formula	symmetry	system	method	remark	energy relative to the Cm order with 14% unlike pairs [meV/atom]
Pb2Sn2HgS5	#8	Cm configuration, 38% heteroatomic pairs	mBEEF	doubtful: it includes the strain energy of another functional's geometry	1.066